{"compound": "ordered In0.4Al0.6Sb0.8As0.2", "space_group": "R3m", "method": "DFT (LDA)", "remark": "doubtful: it includes the strain energy of another functional's geometry", "formation energy [eV per atom]": -0.14}
{"compound": "FeCoNi2", "space_group": "P4/mmm", "method": "DFT (PBEsol)", "lattice constant a [Å]": 3.454, "lattice constant c [Å]": 3.551, "density [g/cm³]": 9.099, "mean distance to the nearest neighbour [Å]": 2.443, "mean distance from Ni to its 12 nearest neighbours [Å]": 2.465}